First-principles data

We ran r2SCAN+rVV10 on MnSbSe2Cl (space group C2/m) and found that its highest hole effective mass in any crystal direction is 8.19 mₑ, its vertical energy spacing from the valence band edge to the next band below is 0.30 eV, its minimum interband spacing to the next-higher band over near-edge electron states is 0.39 eV and its minimum energy spacing between the highest and second-highest valence bands near the band edge is 0.20 eV.

We ran r²SCAN on Y3Mg3Pt4Au2 (space group P-3m1) and found that its net spin moment is 0.00 μ_B/atom.